According to DFT-PBE, La2GeTe (R-3m) has a density of 6.05 g/cm³, a cohesive energy of 4.93 eV/atom and a states at Fermi level of 0.15 per eV per atom.

According to DFT-PBE, Au3Zn (Cmce) has a density of 15.92 g/cm³, an energy above competing phases of -19 meV/atom, a cohesive energy of 2.71 eV/atom and a states at Fermi level of 0.23 per eV per atom.